DFT-PBEsol predicts that a neutral Vac_{Zr} center in a sheet of ZrVTe4 (36-atom cell, μ_i = μ_i(pure element)) has a formation energy E_f of 3.85 eV. PET-OMat-S (machine-learned potential) predicts that a neutral Ne_{i} center in AuAg2In (P4/mmm) (32-atom cell, μ_i = μ_i(pure element)) has a formation energy E_f of 2.70 eV. HSE06+D3(BJ) gives a neutral V_{O} center (site 4 of 4) in CaSb2O4 (C2/m) (28-atom cell, μ_i = μ_i(pure element)) (remark: doubtful: it includes the strain energy of another functional's geometry) a formation energy E_f of 4.03 eV. rVV10 gives a neutral Se vacancy in BaSeS (Cmcm) (30-atom cell, from the pure elements) a formation energy E_f of 0.23 eV. DFT-r2SCAN predicts that a neutral S_{Se} center in SrCaSSe (R3m) (28-atom cell, μ_i = μ_i(pure element)) has a formation energy E_f of -0.24 eV. DFT-r2SCAN predicts that a neutral C-on-Ge antisite (next to 2 C) in Ge2Si3C5 (Imm2) (50-atom cell, from the pure elements) has a formation energy E_f of 0.21 eV. DFT-HSE06 gives a neutral V_{In} center (site 7 of 7) in In7GaAs5Sb3 (Pm) (32-atom cell, μ_i = μ_i(pure element)) (remark: doubtful: it includes the strain energy of another functional's geometry) a formation energy E_f of 2.99 eV. mBEEF predicts that a neutral Pd_{Sc} center in ScPd2In2 (P-3m1) (30-atom cell, μ_i = μ_i(pure element)) (remark: doubtful: it includes the strain energy of another functional's geometry) has a formation energy E_f of 2.03 eV. DFT-HSE06 predicts that a neutral Ti-on-W antisite in HfWTi3C5 (R3m) (40-atom cell, from the pure elements) (remark: doubtful: it includes the strain energy of another functional's geometry) has a formation energy E_f of -2.31 eV. DFT-r2SCAN gives a neutral Fe_{La} center in La2FePdO6 (R-3) (30-atom cell, μ_i = μ_i(pure element)) (remark: not the ground state) a formation energy E_f of 6.91 eV. DFT-HSE06 predicts that a neutral Cu_{Ir} center in La2Ir2Cu (C2/m) (30-atom cell, μ_i = μ_i(pure element)) (remark: doubtful: it includes the strain energy of another functional's geometry) has a formation energy E_f of 0.99 eV. r2SCAN+SOC predicts that a neutral Zn vacancy in Hf4AuZnC2 (P-6m2) (32-atom cell, from the pure elements) (remark: doubtful: it includes the strain energy of another functional's geometry) has a formation energy E_f of 1.91 eV.